compound	space group	functional	result
intermetallic Fe2Al13	P-1, No. 2	r²SCAN	electric field gradient Vzz at Fe 3.15 ×10²¹ V/m²; EFG asymmetry (Fe) 0.36
intermetallic SrPd3Ga4	P4/mmm, No. 123	r²SCAN	electric field gradient Vzz at Sr 3.54 ×10²¹ V/m²; EFG asymmetry (Sr) 0.00; magnitude of e²qQ/h at the Sr site 26.1 MHz; highest ν_NQR(Sr) 4.35 MHz; electric field gradient Vzz at Ga -2.62 ×10²¹ V/m²; EFG asymmetry (Ga) 0.37